First-principles data

formula & case & functional & remark & result \\
\hline
wurtzite polymorph of GaN & (0001) film at 0% biaxial strain & r2SCAN+rVV10 & - & mean atomic charge of Ga from Bader analysis 1.67 e; mean atomic charge of N from Bader analysis -1.67 e \\
polar orthorhombic (Pca21) ZrO2 with Sc on 18.8% of the cation sites and compensating vacancies on 4.69% of the O sites & stress-free, one quasi-random Zr26Sc6O61 cell & HSE & the polar phase is strongly distorted; a more distorted form of the stress-free polar phase is lower & mean static dielectric constant at fixed strain 27.7; static dielectric constant for E ∥ a (long axis), clamped cell 21.6; κ along b (static, fixed strain) 26.6; static k value along the polar c axis at fixed strain 34.8 \\
monoclinic Hf₀.₅Zr₀.₅O₂, space group P21/c & clamped to the polar phase's (111) plane at -2% biaxial strain, in its own lowest orientation, one quasi-random Hf16Zr16O64 cell & GGA-PBEsol & not checked against measurements; the monoclinic phase is strongly distorted & mean static dielectric constant at fixed strain 21.7; clamped out-of-plane static permittivity, long axis ≈55° and twofold axis ≈55° from the film normal, normal within its acute angle 20.9; orientationally averaged ε_∞ 5.12; lowest eigenvalue of the clamped static dielectric tensor 16.3; middle principal static relative permittivity at fixed strain 21.3; largest eigenvalue of the static dielectric tensor at fixed strain 27.4 \\
reaction Ru(CH3)Cp(CO)2(g) + 3 N2H4(g) → Ru(s) + 6 HCN(g) + 2 CO(g) + 7 H2(g) & - & CCSD(T) with measured sublimation enthalpies & - & change in enthalpy on reaction, ΔH, at 298 K 4.92 eV \\